Simulation summary

Task: estimate the TM result for Pt3CuAl8 intermetallic (space group C2/m, No. 12).
Answer: density of states N(E) averaged over approximately EF ± 0.4 eV 0.371 states/eV per atom

Q: What does TM give for CrCo4Ga3 intermetallic (space group P4/mmm, No. 123)?
A: The density of states N(E) averaged over approximately EF ± 0.4 eV is 0.565 states/eV per atom, the spin polarisation of the electronic states near the Fermi level is 50.32 % and the maximum local spin moment is 1.630 μ_B.

Task: estimate the SG4 result for a neutral native Cu interstitial in CuNiIrS4 (copper nickel iridium sulfide) (space group Imma, No. 74) (28 atoms per supercell).
Answer: density of states N(E) averaged over approximately EF ± 0.4 eV 0.482 states/eV per atom

Q: What does r2SCAN+rVV10 give for Ni9PbGe2 (nickel lead germanide) (space group P-3m1, No. 164) (remark: doubtful: the average over energy may be far from the value at the Fermi level itself, and can even change the other way)?
A: The density of states N(E) averaged over approximately EF ± 0.4 eV is 0.721 states/eV per atom.

Task: estimate the r2SCAN+D3(BJ)+SOC result for TaW2Mo intermetallic (space group F-43m, No. 216).
Answer: density of states N(E) averaged over approximately EF ± 0.4 eV 0.417 states/eV per atom

Task: estimate the PBEsol+U result for LaPdSi (lanthanum palladium silicide) (space group I41md, No. 109).
Answer: density of states N(E) averaged over approximately EF ± 0.4 eV 0.670 states/eV per atom

Q: What does LDA give for LaNi2Ga intermetallic (space group R-3m, No. 166)?
A: The density of states N(E) averaged over approximately EF ± 0.4 eV is 0.740 states/eV per atom.

Task: estimate the r2SCAN result for V substituting for Sc in NiAs-type ScTe (space group P63/mmc) (1 in 24).
Answer: density of states N(E) averaged over approximately EF ± 0.4 eV 0.743 states/eV per atom, spin polarisation of the electronic states near the Fermi level 2.92 %, total spin magnetic moment of the cell 2.697 μ_B and maximum local spin moment 2.748 μ_B